First-principles data

aqueous conversion of [Cr(C2H4NO2)2(H2O)2]⁺ (octahedral, quartet, ligand bound by 2 amine N and 2 carboxyl O) to [Cr(C2H4NO2)(C2H5NO2)(OH)(H2O)2]⁺ (octahedral, quartet, ligand bound by 1 amine N and 2 carboxyl O, protonated at amine N), balanced by liquid water; ligand, in any protonation state: glycinate; r2SCAN-D4/SMD//B3LYP-D4 with no outer waters (remark: not checked against measurements); standard Gibbs energy change at 25 °C 21.3 kJ/mol
third transition state in the aqueous cleavage of the Si-O bond of Si(NH2)(OH)2-OSiH3 (a cluster model of silicon oxynitride) by HF with HCl, 3 further explicit waters, etchant at 1 mol/L, its parts already together, associative path; at this point: Si-O breaks; ωB97M-V/SMD//B3LYP-D4; Si-O Wiberg bond order (bond to the leaving group) 0.22; intrinsic atomic orbital charge on the central Si 1.94 e; intrinsic atomic orbital charge on the leaving O -0.86 e